First-principles data

TiFeCo<sub>2</sub> [P4/mmm] by r²SCAN -> modulus of rigidity 108 GPa, E-modulus 271 GPa
ZrBe2C2 [P-3m1] by r²SCAN -> modulus of rigidity 201 GPa, E-modulus 460 GPa
In2TiO3 [Pnma] by r²SCAN -> modulus of rigidity 18 GPa, E-modulus 47 GPa
BaLaH3O [P21/m] by r2SCAN+rVV10 -> modulus of rigidity 26 GPa, E-modulus 67 GPa
CoAlTe<sub>3</sub> [R3m] by r2SCAN+rVV10 -> modulus of rigidity 24 GPa, E-modulus 60 GPa
MgPtZn [Imma] by GGA-PBEsol -> modulus of rigidity 60 GPa, E-modulus 156 GPa
Ac5RuS4 [C2/m] by r²SCAN -> modulus of rigidity 33 GPa, E-modulus 84 GPa
Sc<sub>3</sub>ZrC<sub>3</sub> [I4<sub>1</sub>32] by r²SCAN -> modulus of rigidity 94 GPa, E-modulus 227 GPa
TiWN<sub>2</sub> [Imm2] by r²SCAN -> modulus of rigidity 262 GPa, E-modulus 631 GPa
K<sub>2</sub>SrB<sub>3</sub>CN<sub>2</sub> [C2] by r2SCAN+rVV10 -> modulus of rigidity 26 GPa, E-modulus 65 GPa
InSbO<sub>2</sub>F<sub>4</sub> [P2/c] by r2SCAN+rVV10 -> modulus of rigidity 41 GPa, E-modulus 100 GPa
Ti<sub>2</sub>V<sub>3</sub>CrB<sub>2</sub>C<sub>4</sub> [Pmmn] by r²SCAN -> modulus of rigidity 210 GPa, E-modulus 508 GPa
Ca<sub>9</sub>Cd<sub>2</sub>CoZr<sub>12</sub>O<sub>36</sub> [P1] by r²SCAN -> modulus of rigidity 58 GPa, E-modulus 154 GPa
defect chalcopyrite zinc aluminum telluride by r²SCAN -> modulus of rigidity 22 GPa, E-modulus 54 GPa
Na<sub>12</sub>CaO<sub>7</sub> [R-3] by r2SCAN+rVV10 -> modulus of rigidity 25 GPa, E-modulus 62 GPa
Mg2In4SeS7 [Cm] by r²SCAN -> modulus of rigidity 28 GPa, E-modulus 75 GPa